Relaxed structures from a DFT study of Si on Hf's site next to Si on Hf's site in HfO2 (P21/c)

They can include metastable forms and reference structures, such as a clean host or a free molecule. Learned potentials proposed many of the starting structures, and made any amorphous part.

A periodic cell (Hf46O96Si2, charge +1, net moment 1 μB), relaxed in HSE06:
144
Lattice="-4.2463 10.3485 -5.2284 4.2463 10.3485 5.2284 11.134 -5.1742 -5.2284" pbc="T T T"
Hf 7.729 7.525 -8.964
O 6.052 6.647 -8.156
O 6.699 9.122 -7.741
O 8.562 1.705 -7.06
O 6.796 4.354 -7.103
O 8.436 6.691 -7.059
O 3.397 6.869 -7.043
Hf -0.017 7.954 -6.758
Hf 5.173 2.842 -6.693
Hf 5.134 7.927 -6.743
Hf 7.343 0.205 -6.353
Hf 2.171 10.561 -6.36
Si 7.887 5.322 -6.312
Hf 2.259 5.382 -6.295
Hf 7.332 10.559 -6.326
O 9.194 4.351 -6.104
O 3.938 9.508 -6.061
O 9.034 -0.863 -6.001
O -1.212 9.432 -6.001
O 9.039 9.443 -6.024
O 4.043 4.291 -5.912
O 5.618 1.184 -5.492
O 10.913 -3.851 -5.406
O 0.679 6.495 -5.353
O 5.793 11.712 -5.359
O 10.923 11.657 -5.362
O 10.913 1.315 -5.347
O 10.863 6.486 -5.342
O 0.652 11.677 -5.303
O 5.614 6.569 -5.23
O 1.131 9.035 -5.128
O 6.262 9.055 -5.131
O 11.337 14.197 -4.968
O 6.32 2.986 -4.654
O 7.952 5.836 -4.692
O 3.031 11.34 -4.566
O 8.049 0.98 -4.459
O 2.936 6.014 -4.362
O -2.169 11.226 -4.438
O 8.114 11.254 -4.43
Hf 9.792 10.133 -4.16
Hf 4.671 10.152 -4.183
Hf 9.81 -0.238 -4.121
Hf 9.866 4.972 -4.148
Hf -0.452 10.145 -4.149
Hf 9.776 15.43 -4.131
Hf 4.657 4.992 -4.047
Hf 6.836 7.522 -3.766
Si 7.468 2.291 -3.669
Hf 12.047 2.352 -3.699
Hf 1.79 7.567 -3.702
Hf 12.038 7.561 -3.713
Hf 1.788 12.72 -3.714
Hf 12.122 12.664 -3.746
Hf 6.967 12.753 -3.672
O 8.659 3.405 -3.5
O 8.624 8.578 -3.49
O 8.549 -1.624 -3.4
O 3.44 3.476 -3.382
O -1.609 8.627 -3.41
O 3.471 8.695 -3.406
O 3.496 13.852 -3.391
O -1.682 13.783 -3.348
O 8.765 13.861 -3.323
O 10.463 6.43 -2.767
O 5.388 11.627 -2.763
O 10.518 11.695 -2.751
O 10.434 1.271 -2.736
O 0.213 6.435 -2.745
O 5.309 6.507 -2.682
O 0.202 11.602 -2.713
O 5.333 16.765 -2.732
O 5.183 1.137 -2.634
O 5.806 -1.312 -2.496
O 0.666 3.923 -2.505
O 10.885 3.925 -2.485
O 0.701 9.088 -2.501
O 5.818 9.093 -2.526
O 10.898 9.127 -2.518
O 0.653 14.229 -2.481
O 5.862 14.271 -2.486
O 5.684 4.056 -2.415
O 7.573 1.786 -2.077
O 7.699 6.774 -1.964
O 2.562 12.009 -1.868
O 2.493 1.696 -1.821
O 12.764 1.717 -1.809
O 2.519 6.893 -1.807
O 12.757 6.909 -1.827
O 7.691 12.101 -1.804
O 2.527 17.191 -1.831
Hf 4.271 2.777 -1.568
Hf -0.828 7.919 -1.557
Hf 9.32 7.972 -1.562
Hf -0.895 2.815 -1.544
Hf 9.399 2.816 -1.485
Hf 4.242 7.993 -1.519
Hf -0.907 13.134 -1.53
Hf 4.258 13.147 -1.543
Hf 1.351 0.216 -1.092
Hf 1.368 5.372 -1.087
Hf 6.442 5.402 -1.08
Hf 11.582 5.415 -1.092
Hf 1.349 10.567 -1.101
Hf 6.475 10.573 -1.106
Hf 1.335 15.71 -1.116
O 3.025 4.249 -0.752
O 8.173 4.258 -0.802
O 13.296 4.321 -0.78
O 8.144 9.429 -0.816
O 3.028 9.462 -0.776
O 3.046 14.601 -0.783
O 4.875 6.503 -0.095
O 9.996 6.516 -0.148
O 4.884 11.667 -0.144
O 0.207 3.834 0.111
O 10.52 3.859 0.129
O 0.239 9.013 0.143
O 5.356 9.02 0.119
O 10.487 9.037 0.108
O 0.227 14.174 0.098
O 5.381 14.179 0.105
O 5.371 3.844 0.154
O 2.075 6.035 0.811
O 7.234 6.093 0.772
O 12.295 6.074 0.771
O 7.187 11.209 0.782
O 2.071 11.251 0.777
O 2.117 16.395 0.758
Hf 3.78 4.919 1.099
Hf 8.927 4.976 1.086
Hf 3.788 10.135 1.088
Hf 8.902 10.129 1.141
Hf 3.835 15.287 1.07
Hf 6.003 7.533 1.534
Hf 11.128 7.582 1.526
Hf 6.028 12.7 1.526
O 7.708 8.64 1.842
O 2.595 8.653 1.844
O 2.588 13.853 1.829
O 4.444 6.406 2.503
O 4.426 11.608 2.473
O 4.906 9.075 2.774
Hf 3.337 7.987 3.74

A periodic cell (Hf46O96Si2, charge +1, net moment 1 μB), relaxed in HSE06:
144
Lattice="-4.2463 10.3485 -5.2284 4.2463 10.3485 5.2284 11.134 -5.1742 -5.2284" pbc="T T T"
Hf 7.722 7.541 -8.968
O 6.044 6.661 -8.165
O 6.681 9.13 -7.732
O 6.786 4.369 -7.158
O 8.561 1.707 -7.057
O 8.436 6.68 -7.073
O 3.384 6.88 -7.04
Hf -0.02 7.963 -6.754
Hf 5.164 2.846 -6.706
Hf 5.139 7.921 -6.738
Hf 7.328 0.244 -6.329
Si 7.87 5.318 -6.331
Hf 2.252 5.386 -6.287
Hf 2.245 10.543 -6.34
Hf 7.329 10.561 -6.317
O 9.154 4.327 -6.084
O 9.01 -0.849 -5.976
O -1.227 9.416 -5.988
O 9.037 9.438 -6.018
O 3.943 9.473 -6.01
O 4.021 4.298 -5.928
O 5.591 1.19 -5.539
O 10.918 -3.842 -5.411
O 0.673 11.657 -5.412
O 10.925 11.66 -5.364
O 10.901 1.314 -5.338
O 0.672 6.491 -5.345
O 10.842 6.47 -5.344
O 5.792 11.702 -5.336
O 5.602 6.565 -5.235
O 1.129 9.019 -5.112
O 6.272 9.046 -5.119
O 11.337 14.207 -4.973
O 6.275 3.047 -4.731
O 7.918 5.838 -4.708
O -2.151 11.26 -4.465
O 3.005 11.278 -4.485
O 7.947 0.975 -4.381
O 2.943 6.01 -4.362
O 8.117 11.256 -4.426
Hf -0.45 10.137 -4.159
Hf 9.794 10.135 -4.153
Hf 9.757 -0.205 -4.099
Hf 9.769 4.899 -4.116
Hf 4.68 4.978 -4.071
Hf 4.687 10.136 -4.146
Hf 9.774 15.433 -4.13
Hf 6.835 7.515 -3.763
Hf 12.04 2.349 -3.694
Hf 12.012 7.545 -3.713
Hf 1.792 7.554 -3.693
Hf 1.795 12.713 -3.712
Hf 12.12 12.674 -3.746
Hf 6.959 12.753 -3.676
Si 7.173 2.194 -3.497
O 8.618 8.579 -3.484
O 8.523 -1.608 -3.367
O 8.481 3.374 -3.424
O 3.452 3.492 -3.366
O -1.617 8.651 -3.396
O 3.478 8.671 -3.386
O 3.486 13.844 -3.384
O -1.689 13.795 -3.341
O 8.745 13.872 -3.339
O 5.607 1.332 -2.889
O 10.437 6.41 -2.772
O 10.52 11.713 -2.766
O 10.443 1.276 -2.727
O 0.208 6.427 -2.732
O 5.31 6.484 -2.678
O 0.205 11.605 -2.746
O 5.376 11.623 -2.743
O 5.329 16.79 -2.73
O 5.76 -1.236 -2.487
O 0.668 3.912 -2.489
O 10.853 3.916 -2.499
O 0.697 9.085 -2.487
O 5.819 9.086 -2.512
O 10.888 9.137 -2.505
O 0.649 14.232 -2.478
O 5.842 14.28 -2.481
O 5.748 4.024 -2.426
O 7.701 6.77 -1.965
O 2.595 1.629 -1.873
O 7.682 1.721 -1.905
O 12.765 1.718 -1.803
O 2.513 6.881 -1.792
O 12.74 6.91 -1.825
O 2.537 12.025 -1.84
O 7.677 12.104 -1.814
O 2.528 17.196 -1.832
Hf 4.276 2.828 -1.554
Hf 9.326 7.968 -1.564
Hf -0.921 2.83 -1.532
Hf 9.382 2.812 -1.483
Hf -0.834 7.922 -1.546
Hf 4.233 7.983 -1.506
Hf -0.911 13.129 -1.523
Hf 4.249 13.147 -1.53
Hf 1.357 0.226 -1.096
Hf 1.347 5.37 -1.074
Hf 6.458 5.406 -1.074
Hf 11.566 5.409 -1.093
Hf 1.33 10.566 -1.087
Hf 6.474 10.578 -1.1
Hf 1.334 15.715 -1.113
O 8.174 4.272 -0.768
O 13.29 4.329 -0.782
O 8.14 9.42 -0.802
O 3.017 9.459 -0.764
O 3.045 14.608 -0.777
O 3.026 4.233 -0.748
O 4.879 6.499 -0.089
O 9.992 6.514 -0.144
O 4.891 11.667 -0.129
O 0.182 3.849 0.122
O 10.523 3.867 0.139
O 5.351 9.026 0.125
O 10.474 9.027 0.113
O 0.224 14.171 0.103
O 5.377 14.177 0.117
O 5.362 3.838 0.156
O 0.198 9.003 0.156
O 2.075 6.033 0.813
O 7.236 6.104 0.777
O 12.294 6.094 0.766
O 7.223 11.238 0.768
O 2.067 11.252 0.787
O 2.118 16.405 0.76
Hf 3.782 4.927 1.116
Hf 8.926 4.977 1.096
Hf 3.783 10.137 1.096
Hf 8.931 10.144 1.091
Hf 3.826 15.283 1.078
Hf 6.011 7.547 1.538
Hf 11.126 7.58 1.532
Hf 6.037 12.702 1.528
O 2.587 8.656 1.849
O 7.707 8.671 1.843
O 2.576 13.851 1.838
O 4.444 6.413 2.505
O 4.452 11.617 2.484
O 4.901 9.082 2.776
Hf 3.333 7.993 3.744

A periodic cell (Hf46O96Si2), relaxed in HSE06:
144
Lattice="-4.2463 10.3485 -5.2284 4.2463 10.3485 5.2284 11.134 -5.1742 -5.2284" pbc="T T T"
Hf 7.72 7.537 -8.968
O 6.045 6.668 -8.157
O 6.685 9.14 -7.744
O 6.805 4.368 -7.16
O 8.559 1.71 -7.076
O 8.437 6.693 -7.076
O 3.404 6.871 -7.04
Hf -0.005 7.972 -6.771
Hf 5.132 7.939 -6.741
Hf 5.204 2.774 -6.605
Hf 7.286 0.228 -6.353
Si 7.879 5.326 -6.326
Hf 2.291 5.376 -6.274
Hf 7.322 10.568 -6.33
O 9.184 4.351 -6.105
O 3.938 9.53 -6.073
O 9.01 -0.858 -5.98
O -1.219 9.435 -5.999
O 9.028 9.442 -6.02
O 4.032 4.254 -5.91
O 5.585 1.039 -5.584
O 10.91 -3.84 -5.399
O 10.909 1.329 -5.353
O 0.688 6.492 -5.355
O 10.867 6.496 -5.352
O 5.784 11.71 -5.374
O 10.925 11.662 -5.375
O 0.654 11.678 -5.31
O 5.631 6.567 -5.247
O 1.136 9.037 -5.142
O 6.255 9.06 -5.132
O 11.339 14.207 -4.969
O 7.973 5.87 -4.712
O 6.302 3.251 -4.646
O 3.034 11.361 -4.584
O 8.007 1.08 -4.485
O 2.974 6.009 -4.376
O -2.164 11.241 -4.442
O 8.112 11.263 -4.438
Hf 9.864 4.986 -4.151
Hf -0.446 10.144 -4.158
Hf 9.788 10.136 -4.159
Hf 4.668 10.164 -4.19
Hf 9.767 -0.208 -4.13
Hf 4.743 4.917 -4.06
Hf 9.78 15.406 -4.082
Hf 6.834 7.516 -3.773
Hf 12.123 12.671 -3.752
Si 7.395 2.416 -3.717
Hf 12.037 2.362 -3.7
Hf 1.809 7.545 -3.723
Hf 12.035 7.569 -3.711
Hf 1.788 12.724 -3.713
Hf 6.988 12.763 -3.653
O 8.66 3.451 -3.487
O 8.61 8.592 -3.483
O 8.531 -1.6 -3.395
O 3.442 3.477 -3.372
O -1.608 8.638 -3.415
O 3.468 8.702 -3.417
O 3.487 13.862 -3.377
O -1.691 13.8 -3.344
O 8.767 13.852 -3.282
O 0.215 6.437 -2.751
O 10.47 6.434 -2.772
O 5.383 11.628 -2.768
O 10.525 11.714 -2.783
O 10.425 1.288 -2.745
O 5.32 6.492 -2.693
O 0.202 11.608 -2.72
O 5.337 16.774 -2.735
O 5.162 1.153 -2.65
O 5.819 -1.293 -2.511
O 0.659 3.926 -2.497
O 10.887 3.929 -2.478
O 0.702 9.09 -2.508
O 5.806 9.088 -2.531
O 10.88 9.129 -2.526
O 0.645 14.234 -2.47
O 5.857 14.273 -2.478
O 5.667 4.047 -2.349
O 7.533 1.84 -2.115
O 7.713 6.738 -1.991
O 2.566 12.002 -1.874
O 2.479 1.699 -1.819
O 12.767 1.711 -1.82
O 2.522 6.887 -1.82
O 12.758 6.904 -1.825
O 7.678 12.085 -1.795
O 2.537 17.196 -1.831
Hf -0.836 7.924 -1.568
Hf 9.313 7.963 -1.559
Hf -0.911 2.832 -1.528
Hf 4.253 2.776 -1.55
Hf 9.376 2.818 -1.497
Hf 4.24 7.988 -1.529
Hf -0.913 13.14 -1.531
Hf 4.263 13.147 -1.541
Hf 6.422 0.241 -1.164
Hf 1.34 0.221 -1.085
Hf 1.361 5.379 -1.086
Hf 6.445 5.411 -1.07
Hf 11.588 5.405 -1.081
Hf 1.346 10.566 -1.108
Hf 6.474 10.561 -1.105
Hf 1.34 15.719 -1.119
O 8.163 4.251 -0.779
O 8.069 9.335 -0.797
O 3.019 9.454 -0.776
O 3.04 14.593 -0.776
O 3.008 4.247 -0.737
O 13.294 4.304 -0.749
O 9.995 6.485 -0.153
O 4.878 6.509 -0.1
O 4.878 11.663 -0.145
O 0.189 3.857 0.119
O 10.519 3.854 0.138
O 0.236 9.024 0.141
O 5.338 9.021 0.123
O 10.489 8.974 0.091
O 0.222 14.182 0.101
O 5.376 14.175 0.113
O 5.356 3.85 0.184
O 2.121 16.402 0.749
O 2.077 6.059 0.802
O 7.241 6.103 0.774
O 12.302 6.066 0.784
O 7.188 11.214 0.773
O 2.07 11.262 0.769
Hf 3.777 4.931 1.105
Hf 8.935 4.974 1.094
Hf 3.783 10.14 1.088
Hf 8.934 10.156 1.087
Hf 3.835 15.289 1.07
Hf 6.021 7.55 1.534
Hf 11.127 7.573 1.523
Hf 6.03 12.698 1.528
O 7.714 8.656 1.847
O 2.578 13.866 1.842
O 2.58 8.672 1.856
O 4.452 6.416 2.498
O 4.419 11.612 2.472
O 4.9 9.08 2.776
Hf 3.334 7.992 3.74

A periodic cell (Hf46O96Si2), relaxed in HSE06:
144
Lattice="-4.2463 10.3485 -5.2284 4.2463 10.3485 5.2284 11.134 -5.1742 -5.2284" pbc="T T T"
Hf 7.717 7.549 -8.973
O 6.039 6.677 -8.167
O 6.671 9.144 -7.736
O 6.796 4.378 -7.2
O 8.562 1.713 -7.072
O 8.438 6.681 -7.089
O 3.393 6.883 -7.042
Hf -0.008 7.977 -6.766
Hf 5.139 7.93 -6.737
Hf 5.199 2.787 -6.611
Hf 7.294 0.253 -6.342
Si 7.864 5.321 -6.339
Hf 2.281 5.384 -6.268
Hf 7.321 10.568 -6.321
O 9.149 4.329 -6.086
O 8.999 -0.853 -5.962
O -1.231 9.416 -5.987
O 9.029 9.436 -6.014
O 3.944 9.495 -6.026
O 4.003 4.263 -5.929
O 5.561 1.024 -5.646
O 10.918 -3.835 -5.407
O 10.85 6.479 -5.356
O 0.677 11.653 -5.427
O 5.784 11.701 -5.351
O 10.928 11.664 -5.378
O 10.898 1.324 -5.345
O 0.673 6.485 -5.349
O 5.619 6.566 -5.251
O 1.134 9.016 -5.127
O 6.266 9.052 -5.12
O 6.207 3.281 -4.704
O 7.943 5.875 -4.725
O -2.143 11.272 -4.471
O 3.009 11.297 -4.508
O 7.909 1.063 -4.416
O 2.974 6.011 -4.385
O 8.117 11.265 -4.433
Hf -0.439 10.134 -4.169
Hf 4.685 10.146 -4.154
Hf 9.792 10.138 -4.153
Hf 9.722 -0.18 -4.109
Hf 4.775 4.898 -4.091
Hf 9.767 4.91 -4.119
Hf 9.778 15.408 -4.087
Hf 6.834 7.51 -3.77
Hf 12.124 12.681 -3.754
Hf 12.033 2.358 -3.697
Hf 1.812 7.531 -3.716
Hf 12.012 7.548 -3.714
Hf 1.798 12.715 -3.713
Hf 6.982 12.762 -3.655
Si 7.098 2.313 -3.559
O 8.606 8.594 -3.477
O 8.508 -1.585 -3.366
O 8.485 3.425 -3.425
O 3.452 3.505 -3.351
O -1.612 8.66 -3.401
O 3.477 8.677 -3.397
O 3.479 13.853 -3.373
O -1.696 13.809 -3.338
O 8.752 13.864 -3.295
O 5.567 1.371 -2.934
O 10.447 6.412 -2.779
O 0.207 11.61 -2.757
O 5.373 11.623 -2.751
O 10.533 11.728 -2.798
O 10.434 1.29 -2.737
O 0.212 6.428 -2.738
O 5.325 6.462 -2.688
O 5.334 16.8 -2.736
O 5.771 -1.214 -2.505
O 0.663 3.913 -2.484
O 10.856 3.918 -2.493
O 0.699 9.089 -2.494
O 5.809 9.079 -2.518
O 10.879 9.132 -2.518
O 0.644 14.236 -2.47
O 5.837 14.281 -2.476
O 5.757 4.001 -2.366
O 7.719 6.736 -1.99
O 2.585 1.632 -1.873
O 7.642 1.771 -1.95
O 12.768 1.71 -1.815
O 2.518 6.873 -1.807
O 12.745 6.899 -1.827
O 2.545 12.016 -1.849
O 7.665 12.091 -1.801
O 2.537 17.197 -1.833
Hf -0.837 7.929 -1.556
Hf 9.322 7.96 -1.563
Hf -0.929 2.838 -1.521
Hf 4.264 2.828 -1.542
Hf 9.363 2.813 -1.496
Hf 4.233 7.976 -1.519
Hf -0.915 13.135 -1.525
Hf 4.255 13.145 -1.53
Hf 6.501 0.227 -1.153
Hf 1.351 0.23 -1.092
Hf 1.343 5.375 -1.076
Hf 6.464 5.412 -1.067
Hf 11.572 5.398 -1.087
Hf 1.331 10.564 -1.096
Hf 6.476 10.566 -1.101
Hf 1.339 15.721 -1.117
O 13.287 4.309 -0.753
O 8.072 9.33 -0.785
O 3.012 9.448 -0.766
O 3.04 14.597 -0.772
O 3.012 4.233 -0.735
O 8.17 4.263 -0.747
O 9.993 6.484 -0.151
O 4.884 6.501 -0.096
O 4.889 11.661 -0.132
O 0.172 3.866 0.128
O 10.527 3.861 0.147
O 5.336 9.023 0.128
O 10.48 8.969 0.097
O 0.221 14.177 0.103
O 5.373 14.171 0.122
O 5.347 3.84 0.179
O 0.197 9.011 0.152
O 0.206 19.388 0.253
O 2.078 6.054 0.803
O 7.244 6.11 0.778
O 12.304 6.087 0.774
O 7.226 11.239 0.76
O 2.071 11.259 0.777
O 2.122 16.408 0.752
Hf 8.96 10.161 1.043
Hf 3.78 4.935 1.12
Hf 8.937 4.973 1.102
Hf 3.782 10.139 1.093
Hf 3.827 15.284 1.077
Hf 6.028 7.559 1.537
Hf 11.128 7.569 1.525
Hf 6.045 12.7 1.528
O 2.569 13.86 1.847
O 2.574 8.673 1.859
O 7.709 8.681 1.85
O 4.452 6.419 2.498
O 4.452 11.619 2.481
O 4.897 9.084 2.778
Hf 3.332 7.996 3.742

A periodic cell (Hf46O96Si2, charge -2), relaxed in HSE06:
144
Lattice="-4.2463 10.3485 -5.2284 4.2463 10.3485 5.2284 11.134 -5.1742 -5.2284" pbc="T T T"
Hf 7.728 7.546 -8.988
Si 8.204 2.295 -8.759
O 6.028 6.727 -8.23
O 6.694 9.143 -7.742
O 6.737 4.546 -7.256
O 8.605 1.643 -7.128
O 8.449 6.705 -7.092
O 3.385 6.892 -7.06
Hf 5.144 7.945 -6.768
Hf -0.023 7.967 -6.763
Hf 5.253 2.868 -6.715
Hf 7.291 0.202 -6.321
Hf 2.236 5.397 -6.309
Si 7.842 5.355 -6.344
Hf 2.223 10.544 -6.297
Hf 7.343 10.566 -6.317
O 9.106 4.312 -6.112
O 9.036 -0.914 -6.013
O 3.911 4.289 -6.009
O 8.991 9.391 -6.015
O -1.181 9.478 -6.04
O 3.929 9.464 -5.999
O 10.752 11.539 -5.502
O 10.939 -3.775 -5.426
O 10.865 6.487 -5.354
O 5.77 1.292 -5.263
O 10.936 1.33 -5.344
O 0.632 6.508 -5.346
O 5.605 6.614 -5.262
O 0.644 11.672 -5.32
O 5.784 11.692 -5.342
O 1.127 9.018 -5.104
O 6.274 9.056 -5.129
O 6.136 3.72 -4.971
O 7.98 5.927 -4.733
O 8.13 0.958 -4.502
O 2.927 6.042 -4.422
O -2.18 11.2 -4.439
O 2.973 11.245 -4.42
O 8.094 11.245 -4.415
Hf 4.707 4.973 -4.171
Hf -0.472 10.129 -4.158
Hf 4.7 10.144 -4.156
Hf 9.776 -0.21 -4.141
Hf 9.812 4.934 -4.122
Hf 9.839 10.198 -4.114
Hf 9.864 15.365 -4.128
Hf 6.866 7.525 -3.784
Hf 6.878 2.344 -3.672
Hf 12.048 2.365 -3.671
Hf 1.794 7.548 -3.704
Hf 12.019 7.541 -3.714
Hf 1.769 12.716 -3.689
Hf 6.988 12.757 -3.658
O 8.629 8.594 -3.467
O 8.513 -1.581 -3.378
O 3.476 3.493 -3.382
O 8.594 3.5 -3.405
O -1.501 8.494 -3.445
O 3.495 8.655 -3.404
O -1.663 13.795 -3.368
O 3.469 13.845 -3.384
O 8.759 13.858 -3.333
O 10.441 6.4 -2.769
O 5.317 1.24 -2.69
O 10.438 1.281 -2.742
O 0.235 6.422 -2.717
O 5.342 6.432 -2.706
O 0.198 11.593 -2.725
O 5.379 11.627 -2.745
O 5.325 16.786 -2.742
O 5.789 -1.256 -2.496
O 0.674 3.921 -2.507
O 10.915 3.914 -2.494
O 10.968 9.011 -2.504
O 0.71 9.087 -2.468
O 5.831 9.087 -2.538
O 10.257 11.424 -2.51
O 0.643 14.259 -2.463
O 5.809 14.282 -2.492
O 5.799 3.911 -2.436
O 7.705 6.766 -1.966
O 12.788 6.845 -1.853
O 2.52 1.729 -1.83
O 7.664 1.68 -1.804
O 12.757 1.709 -1.823
O 2.538 6.878 -1.814
O 2.528 12.053 -1.818
O 7.67 12.133 -1.767
O 2.519 17.22 -1.836
Hf -0.903 2.82 -1.551
Hf 9.343 7.965 -1.58
Hf 4.227 2.799 -1.521
Hf 9.366 2.792 -1.513
Hf -0.812 7.926 -1.525
Hf 4.256 7.976 -1.543
Hf -0.922 13.157 -1.508
Hf 4.235 13.177 -1.521
Hf 1.313 0.185 -1.127
Hf 1.357 5.377 -1.081
Hf 6.465 5.383 -1.094
Hf 11.594 5.384 -1.074
Hf 1.34 10.573 -1.09
Hf 6.494 10.598 -1.116
Hf 1.283 15.78 -1.065
O 3.043 4.277 -0.757
O 8.168 4.261 -0.773
O 8.15 9.427 -0.809
O 3.036 9.451 -0.797
O 3.023 14.647 -0.77
O 13.182 4.217 -0.726
O 4.895 6.496 -0.125
O 10.004 6.505 -0.14
O 4.899 11.679 -0.148
O 0.131 19.558 -0.088
O 10.493 3.848 0.147
O 0.236 3.881 0.103
O 0.205 9.019 0.14
O 5.371 9.016 0.067
O 10.477 9.015 0.1
O 0.233 14.169 0.112
O 5.35 14.194 0.113
O 5.36 3.843 0.156
O 7.238 6.086 0.748
O 2.098 6.059 0.804
O 12.338 6.078 0.774
O 2.081 11.227 0.772
O 7.205 11.216 0.79
O 2.071 16.461 0.828
Hf 3.791 4.944 1.117
Hf 8.928 4.963 1.085
Hf 3.808 10.126 1.064
Hf 8.922 10.127 1.086
Hf 3.79 15.314 1.077
Hf 6.018 7.547 1.504
Hf 11.154 7.557 1.521
Hf 6.043 12.727 1.524
O 7.733 8.633 1.812
O 2.594 8.677 1.85
O 2.598 13.824 1.801
O 4.473 6.434 2.458
O 4.457 11.598 2.451
O 4.955 9.075 2.65
Hf 3.367 8 3.751

A periodic cell (Hf46O96Si2, charge -2), relaxed in HSE06:
144
Lattice="-4.2463 10.3485 -5.2284 4.2463 10.3485 5.2284 11.134 -5.1742 -5.2284" pbc="T T T"
Hf 7.729 7.527 -8.975
Si 8.183 2.282 -8.778
O 6.003 6.744 -8.279
O 6.681 9.149 -7.736
O 6.641 4.517 -7.334
O 8.573 1.638 -7.134
O 3.417 6.867 -7.066
O 8.346 6.719 -7.022
Hf 5.162 7.94 -6.805
Hf -0.029 7.962 -6.756
Hf 5.274 2.878 -6.745
Hf 7.284 0.204 -6.314
Hf 2.244 5.391 -6.306
Hf 2.22 10.536 -6.29
Hf 7.342 10.566 -6.314
Si 7.544 5.448 -6.193
O 8.928 4.333 -6.052
O 9.029 -0.916 -6.008
O 3.918 4.261 -5.993
O 3.916 9.441 -5.996
O 8.966 9.372 -5.985
O -1.189 9.468 -6.032
O 5.996 6.399 -5.541
O 10.744 11.524 -5.521
O 10.947 -3.784 -5.435
O 5.767 1.319 -5.252
O 10.909 1.349 -5.347
O 0.653 6.496 -5.334
O 10.87 6.481 -5.348
O 0.633 11.668 -5.312
O 5.779 11.664 -5.343
O 1.114 9.011 -5.093
O 6.218 8.978 -5.122
O 6.226 3.766 -4.996
O 8.076 5.987 -4.572
O 8.127 0.955 -4.497
O 3.013 6.102 -4.466
O -2.182 11.199 -4.431
O 2.963 11.242 -4.418
O 8.083 11.229 -4.416
Hf 4.713 4.926 -4.172
Hf 4.685 10.136 -4.152
Hf 9.779 -0.207 -4.144
Hf 9.793 4.936 -4.122
Hf -0.481 10.123 -4.146
Hf 9.845 10.202 -4.111
Hf 9.868 15.345 -4.111
Hf 6.94 7.536 -3.777
Hf 6.889 2.343 -3.668
Hf 12.028 2.369 -3.678
Hf 1.78 7.538 -3.693
Hf 12.014 7.534 -3.706
Hf 1.755 12.715 -3.68
Hf 6.975 12.744 -3.654
O 8.513 -1.581 -3.369
O 3.485 3.498 -3.386
O 8.596 3.484 -3.375
O -1.539 8.504 -3.431
O 8.634 8.623 -3.425
O 3.471 8.671 -3.392
O 3.46 13.841 -3.379
O -1.68 13.792 -3.35
O 8.729 13.838 -3.349
O 5.362 6.455 -2.827
O 5.317 1.243 -2.682
O 10.432 1.281 -2.741
O 0.217 6.428 -2.712
O 10.438 6.405 -2.748
O 0.18 11.589 -2.717
O 5.359 11.629 -2.743
O 5.333 16.781 -2.727
O 5.783 -1.263 -2.485
O 0.672 3.92 -2.502
O 10.919 3.905 -2.486
O 10.977 9.015 -2.492
O 0.676 9.085 -2.46
O 5.826 9.104 -2.529
O 10.242 11.419 -2.504
O 0.621 14.244 -2.458
O 5.804 14.279 -2.487
O 5.789 3.918 -2.444
O 7.681 6.821 -1.899
O 2.52 1.727 -1.832
O 7.66 1.672 -1.799
O 12.753 1.685 -1.836
O 12.791 6.835 -1.847
O 2.554 6.85 -1.838
O 2.522 12.045 -1.817
O 7.66 12.125 -1.774
O 2.515 17.211 -1.836
Hf 4.257 7.984 -1.557
Hf -0.905 2.816 -1.542
Hf 4.221 2.795 -1.507
Hf 9.364 2.787 -1.508
Hf -0.913 7.993 -1.497
Hf 9.359 7.974 -1.546
Hf -0.969 13.124 -1.49
Hf 4.23 13.172 -1.518
Hf 1.308 0.18 -1.126
Hf 1.331 5.393 -1.082
Hf 6.474 5.387 -1.102
Hf 11.595 5.375 -1.068
Hf 1.331 10.568 -1.088
Hf 6.494 10.601 -1.114
Hf 1.276 15.762 -1.076
O 3.023 4.267 -0.754
O 8.16 4.263 -0.769
O 3.025 9.432 -0.792
O 8.159 9.443 -0.791
O 3.022 14.641 -0.766
O 13.174 4.196 -0.727
O 4.902 6.489 -0.17
O 10 6.503 -0.122
O 4.896 11.68 -0.142
O 0.129 19.548 -0.091
O 10.475 3.833 0.149
O 0.229 3.881 0.112
O 0.169 9.025 0.123
O 5.364 9.011 0.07
O 10.477 9.018 0.115
O 0.219 14.16 0.119
O 5.358 14.2 0.123
O 5.349 3.839 0.155
O 2.088 6.067 0.794
O 7.226 6.068 0.76
O 12.328 6.063 0.779
O 2.078 11.22 0.773
O 7.2 11.219 0.8
O 2.069 16.456 0.821
Hf 3.772 4.932 1.113
Hf 8.922 4.956 1.095
Hf 3.802 10.117 1.065
Hf 8.917 10.134 1.098
Hf 3.783 15.313 1.089
Hf 6.017 7.542 1.497
Hf 11.155 7.546 1.529
Hf 6.031 12.722 1.526
O 7.731 8.63 1.819
O 2.581 8.674 1.85
O 2.596 13.817 1.806
O 4.473 6.425 2.435
O 4.457 11.593 2.448
O 4.947 9.068 2.649
Hf 3.36 7.996 3.745
